Compound	Space group	System	Method	Remark	Result
pair of neutral Ni and As atoms in vacuum	-	lowest electronic state found, classical scattering, repulsive part of the potential, Ni projectile on a stationary As target, lab-frame energy	scalar-relativistic r²SCAN	not checked against measurements	cross-section for nuclear stopping at an energy of 178 eV 312 eV Å²; cross-section for nuclear stopping at an energy of 535 eV 604 eV Å²; cross-section for nuclear stopping at an energy of 1783 eV 1100 eV Å²; cross-section for nuclear stopping at an energy of 5350 eV 1660 eV Å²
NH2 adsorbed on amorphous Si3N4 with 4.3 NH2 and 4.3 NH per nm²	-	not dissociated, surface concentration 0.86E14 cm-2	ωB97M-V//r²SCAN+rVV10	not checked against measurements; one small patch, and a learned potential made the glass; the surface is metastable, as it has a lower form; a bond of the surface opens	E_ad (negative values indicate attraction to the surface) -1.55 eV
formation of SiF(OH)3 and AsH3 from HF and Si(OH)3(AsH2) in aqueous solution	-	undissociated solutes at 1 mol L⁻¹ in pure water, no explicit solvent molecules	ωB97M-V/SMD//B3LYP-D4	checked against only a few measurements; the continuum hydrates HF too weakly	Gibbs free energy of reaction at 25 °C -126.4 kJ mol⁻¹; electronic energy difference ΔE_el (products minus reactants) -117.8 kJ mol⁻¹
reaction W(CO)4(N2)(g) + e⁻ → W(CO)3(N2)⁺(g) + CO(g) + 2e⁻	-	-	B2GP-PLYP-D3(BJ)//ωB97X-D3(BJ)	not checked against measurements	thermochemical threshold E_th(0 K) 10.08 eV
amorphous fluorinated silicon oxide (SiOF) with 7 at.% fluorine (simulation cell Si36F8O68)	-	one NH3 molecule, saddle point at a single cell's diffusion bottleneck, in an Si8O8 ring, centered 1.71 Å from the closest atom of the guest-free glass, closest contact d(H–O) = 2.15 Å	r²SCAN+rVV10	the glass is a bond-switching model; a lower path may be missing	harmonic wavenumber ν̃ of the highest-frequency guest mode in a rigid glass matrix 3640 cm^-1; harmonic vibrational frequency of the guest's 2nd highest mode with the glass atoms frozen 3590 cm^-1; rigid-host harmonic frequency ω of guest mode 3 (in descending order of frequency) 3450 cm^-1; 4th highest harmonic frequency from the guest-only partial Hessian 1660 cm^-1; 5th highest harmonic frequency from the guest-only partial Hessian 1650 cm^-1; 6th highest harmonic frequency from the guest-only partial Hessian 1100 cm^-1
amorphous SiO2 with 4.1 OH/nm²	-	band of the C-H stretch of CH bonded to two C (5 modes per cell) at the reacting site after the step O-H* + SiPh(OMe)3 → O-SiPh(OMe)2* + MeOH, cell covering 1.5 square nanometres	r²SCAN+rVV10	such values missed their lab check in r2SCAN+rVV10; one small patch, and a learned potential made the glass; the product may have lower forms	harmonic wavenumber of the lowest mode in the band 3125 cm^-1; ω_harm (highest mode of the band) 3175 cm^-1
bare NiAl(110)	-	C atom (bonded to H and 2 C, and to Ni of the surface) of intact adsorbed hexafluoroacetylacetone (enol), coverage 1.08 per nm²	r²SCAN on r²SCAN+rVV10 geometries	-	ground-state Bader charge of C -0.13 e; atoms-in-molecules (AIM) charge on C with the core vacancy present and its charge counted -1.19 e; adsorbate's uptake of Bader electrons in response to core ionisation (overstates the charge transfer) 0.83
amorphous HfO2 with 6.7 OH/nm²	-	ethanethiol adsorbed, cell footprint 1.19 nm²	HSE06-D3(BJ)//r²SCAN+rVV10	not checked against measurements; one patch of a glass that a learned potential made	molecular adsorption energy (negative if bound) -1.06 eV
an isolated pair of neutral N and Sc atoms	-	lowest electronic state found, classical scattering by the repulsive part of the potential, by centre-of-mass energy	scalar-relativistic r²SCAN	not checked against measurements; the basis may hold a barely bound electron too tightly	diffusion cross section at 300 eV 1.16 Å²; diffusion cross section at 1000 eV 0.520 Å²; diffusion cross section at 3000 eV 0.207 Å²
the reaction Mo(CH2CHCHCH2)3(g) + 16/3 O3(g) → Mo(s) + CH2CHCHCH2(g) + 8 CO2(g) + 6 H2(g)	-	-	optB88-vdW//rev-vdW-DF2	this method missed its lab check, putting depositions too far uphill	electronic contribution to the reaction energy -39.54 eV; reaction free energy at 200 °C with each gas at 1 bar -45.88 eV; reaction free energy at 300 °C with each gas at 1 bar -47.02 eV; reaction free energy at 400 °C with each gas at 1 bar -48.17 eV
La2BiN	P4/nmm	geometry optimized at the r²SCAN level	LAK + Boltzmann transport with a constant mean free path	the same calculation in r2SCAN missed its lab check; without dispersion, so weakly bound layers or chains may lie too far apart; its Fermi surface is small, so slight doping could change this greatly; it has a gap, or nearly one, in some functional, so may be no metal	ordinary low-field Hall coefficient R_H for B ∥ a at 295 K (negative for electrons) 385 ×10⁻¹⁰ m³/C; ordinary Hall coefficient R_0 in the low-field limit (T = 295 K, H ∥ c, negative for electrons) -1410 ×10⁻¹⁰ m³/C; ordinary R_H at 295 K (low-field limit, directional average, negative if electron-like) -214 ×10⁻¹⁰ m³/C
ZrO2 (T phase, P42/nmc symmetry)	-	on a (001) polar-phase template at -1% epitaxial strain, each phase in its own minimum-energy orientation	r²SCAN+rVV10	not checked against measurements	ε_∞ (mean) 5.10
amorphous mixed oxide of indium, gallium and zinc in the atomic proportions 4:1:1	-	Ga atom (bonded to 5 O; 3.41 Å from the defect) at an O vacancy holding one H (charge -1; as H on metal; the missing O was bonded to 2 In and 2 Ga; nearest metals Ga at 1.8 Å, Ga at 2.2 Å, In at 2.3 Å, In at 2.3 Å and Ga at 3.4 Å)	DFT (r2SCAN)	not checked against measurements; a learned potential made the glass; the structure isn't a minimum in HSE06; it may ionize in a larger cell; metals trap two of the electrons, and in HSE06 such forms are almost never as stable as charge +1; without the cell's charged background, about 0.2 eV higher per unit of positive charge; with the core hole its sign may differ	initial-state gallium 1s core-electron binding energy minus its mean value in the film without defects 0.08 eV; initial-state Ga 1s core-level binding energy shift relative to the same atom in the defect-free structure 0.27 eV
amorphous GaZnO_x (Ga/Zn = 1/1)	-	Zn atom (neighbours O at 1.95, 1.97, 2.00 and 2.04 Å; nearest metal Ga at 2.97 Å; 2.4 Å from the defect) at an O vacancy holding one H (charge 0; as H on metal; the missing O was bonded to 2 Ga and 1 Zn; nearest metals Zn at 1.8 Å, Ga at 1.9 Å, Zn at 2.5 Å, Ga at 2.8 Å and Ga at 3.3 Å)	HSE06 on r²SCAN geometries	a learned potential made the glass; this form is never the stable one in HSE06	s-like net spin within the atom's PAW radius 0.003 electrons; atomic p spin population (PAW sphere) 0.002 electrons; on-site d spin population (PAW sphere) 0.001 electrons
peroxide defect formed by hole self-trapping (charge state +2) in amorphous In-Ga-Zn-O (In:Ga:Zn = 1:3:6)	-	on atoms within a few Å of an O site at the top of the valence band, originally bonded to Zn at 1.93 Å, Zn at 2.02 Å, Zn at 2.03 Å, Zn at 2.13 Å, Fermi level at the conduction band minimum, against the perfect film	DFT (r2SCAN)	a learned potential made the glass; not checked against measurements, and a related check on crystals missed; one site in one model; the holes would rather be in the valence band	energy of formation for charge state +2 2.97 eV
Al on Ga's site with added F near the interface of amorphous SiO2 on amorphous InGaZnO4 (model 2)	-	2.3 Å into the amorphous InGaZnO4 from interface 1	hybrid DFT (HSE06)	one site in one model; the passivant doesn't stay bonded at the defect	M_tot (spin) for charge state -1 0.00 μB